According to r2SCAN with HSE06 band edges, a V_As center in AgAsO₅Sn in #15 (assuming phase equilibrium with the bulk decomposition products) (remark: further charges may be stable) has a defect formation energy of the +1 charge state for E_F at the valence band edge of 6.37 eV, a defect formation energy of the 0 charge state for E_F at the valence band edge of 6.77 eV, a defect formation energy of the -1 charge state for E_F at the valence band edge of 7.79 eV, a defect formation energy of the -2 charge state for E_F at the valence band edge of 8.70 eV, a defect formation energy of the -3 charge state for E_F at the valence band edge of 11.00 eV and a defect formation energy of the -4 charge state for E_F at the valence band edge of 13.89 eV.